Calculated properties

crystal, space group, system, functional, remark, VBM depth below vacuum [eV], measured
AlN (aluminium nitride), -, "(10-10) facet, film thickness 8.1 Å", DFT (LDA), -, 5.89, "AlN (P63mc): ionisation energy 9.5 eV (air-exposed epitaxial film, unchanged after sputter and anneal, synchrotron ARUPS)"
Sb2SeTe2, R3m, "freestanding sheet, layer count 3", PBEsol+D3(BJ), doubtful, 5.31, -
SnGeSb2Te5, Cm, "(010) surface, 12.2 Å film", hybrid DFT (HSE06), -, 4.83, -
Nb2S5, C2, "(100) facet, film thickness 19.5 Å", optB86b-vdW, -, 6.38, -
GaAl2As3, Imm2, "(010) surface, 18.1 Å film", DFT-PBE, -, 5.15, -
SnHfS4, -, "thin film exposing the (110) face, approx. thickness: 8 Å, orientation: {100} (parent cubic basis), substitution: Se for outermost S", DFT-PBEsol, -, 6.05, -
ScInN2, Pmmn, "(010) surface, 9.1 Å film", hybrid DFT (HSE06), -, 4.66, -
scheelite thorium orthogermanate, -, "(001) facet, film thickness 8.6 Å", DFT-PBEsol, -, 6.79, -